Calculated properties

(101)-oriented alpha-cristobalite SiO<sub>2</sub> with 4.9 Q3 Si-OH surface sites per nm², band of the O-H stretch of hydrogen-bonded OH bonded to Si (one mode per cell) at the reacting site before the step Hf-O-H* + SiMe3(NMe2) → Hf-O-SiMe3* + HNMe2 (earlier: HfCl4 binds at O-H and loses Cl as HCl, then H2O replaces the grafted group's Cl with OH, releasing HCl (three times)), computational cell 1.6 nm² in area by rev-vdW-DF2 (remark: not checked against measurements) -> infrared intensity (per cell, field normal to the surface) 200 km/mol